Simulation summary

free-standing (111) slab of monoclinic (P21/c) ZrO2 with 6 cation layers, bare, doped with 1 Ge for Zr per 49 Å² cell, dopants in the middle layers by LDA on r2SCAN+rVV10 geometries (remark: not checked against measurements) → solution energy (taking up rutile GeO2 and giving off monoclinic ZrO2) 1.142 eV per Ge, magnitude of the change on doping in the vacuum-level step 0.19 eV